First-principles data

With PET-OMat-S (machine-learned potential), we obtain for Ni3PtTiSi3 (space group Cmm2) (remark: doubtful: the cell and its end members may not have kept one structure) an energy of mixing from Ni4TiSi3 and Pt4TiSi3 in the Cmm2 structure of 36.26 meV/atom.